DFT results

Q: What does r2SCAN ΔSCF on r2SCAN+rVV10 geometries give for a C atom (bonded to 2 H, and to O and Si of the surface) of intact adsorbed CH2 on α-cristobalite SiO2(101) with 4.9 single silanols per nm² (coverage 0.61 per nm²) (remark: its lab check passed, but had no case like this; at best metastable, as a reacted form is lower)?
A: The C 1s core ionization energy (relative to the vacuum level of the surface with no adsorbate, calibrated using one experimental peak) is 291.32 eV.